Crystal; Symmetry; Method; Result
WFe4Zn; F-43m, no. 216; r²SCAN; "ε_2^inter(0.5 eV) 64; ε_2^inter(0.75 eV) 60; ε_2^inter(1 eV) 55; ε_2^inter(1.25 eV) 39; ε_2^inter(1.5 eV) 38; ε_2^inter(2 eV) 24"
V6W5Al; Cmmm, no. 65; r²SCAN; "ε_2^inter(3 eV) 22; ε_2^inter(5 eV) 17"
CoPd5P; P4/mmm, no. 123; r²SCAN; "ε_2^inter(0.5 eV) 30; ε_2^inter(0.75 eV) 39; ε_2^inter(1 eV) 36; ε_2^inter(1.25 eV) 35; ε_2^inter(1.5 eV) 29; ε_2^inter(2 eV) 24"
Sc5NiAu4; P4/mmm, no. 123; r²SCAN; "ε_2^inter(3 eV) 7.8; ε_2^inter(5 eV) 8.0"
CaZn11Al; C2/m, no. 12; r²SCAN; "ε_2^inter(0.5 eV) 99; ε_2^inter(0.75 eV) 81; ε_2^inter(1 eV) 68; ε_2^inter(1.25 eV) 53; ε_2^inter(1.5 eV) 48; ε_2^inter(2 eV) 35"
Ba2AgGaN; P21/m, no. 11; r²SCAN+rVV10; "ε_2^inter(0.5 eV) 37; ε_2^inter(0.75 eV) 23; ε_2^inter(1 eV) 13; ε_2^inter(1.25 eV) 8.0; ε_2^inter(1.5 eV) 6.4; ε_2^inter(2 eV) 5.5"
Hf2MnPt; P4/mmm, no. 123; r²SCAN; "ε_2^inter(3 eV) 8.6; ε_2^inter(5 eV) 10"
Ba3Sn2Sb4; C2/m; r²SCAN+rVV10; "ε_2^inter(0.5 eV) 9.8; ε_2^inter(0.75 eV) 9.5; ε_2^inter(1 eV) 14; ε_2^inter(1.25 eV) 15; ε_2^inter(1.5 eV) 12; ε_2^inter(2 eV) 15"
PtZnSn; F-43m; r²SCAN; "ε_2^inter(0.5 eV) 31; ε_2^inter(0.75 eV) 33; ε_2^inter(1 eV) 23; ε_2^inter(1.25 eV) 14; ε_2^inter(1.5 eV) 6.9; ε_2^inter(2 eV) 3.3"
CaHfPt; P4/nmm, no. 129; r²SCAN; "ε_2^inter(0.5 eV) 32; ε_2^inter(0.75 eV) 19; ε_2^inter(1 eV) 13; ε_2^inter(1.25 eV) 9.7; ε_2^inter(1.5 eV) 7.0; ε_2^inter(2 eV) 18"
Ca5AgAu4; P4/mmm; r²SCAN; "ε_2^inter(0.5 eV) 6.2; ε_2^inter(0.75 eV) 2.5; ε_2^inter(1 eV) 2.4; ε_2^inter(1.25 eV) 2.5; ε_2^inter(1.5 eV) 3.4; ε_2^inter(2 eV) 5.9"
Mg3Ni2Ge; Fd-3m; r²SCAN; "ε_2^inter(3 eV) 14; ε_2^inter(5 eV) 5.7"
Y4Au3In; P4/mmm, no. 123; r²SCAN; "ε_2^inter(0.5 eV) 79; ε_2^inter(0.75 eV) 37; ε_2^inter(1 eV) 22; ε_2^inter(1.25 eV) 14; ε_2^inter(1.5 eV) 12; ε_2^inter(2 eV) 11"
ZrAuZnSn; Pmmm; r²SCAN; "ε_2^inter(3 eV) 17; ε_2^inter(5 eV) 12"
Ca3AuSn2; P4/mmm, no. 123; r²SCAN; "ε_2^inter(3 eV) 7.7; ε_2^inter(5 eV) 5.5"
CaMgAu2Ga2; P-3m1, no. 164; r²SCAN; "ε_2^inter(0.5 eV) 10; ε_2^inter(0.75 eV) 10; ε_2^inter(1 eV) 17; ε_2^inter(1.25 eV) 29; ε_2^inter(1.5 eV) 23; ε_2^inter(2 eV) 13"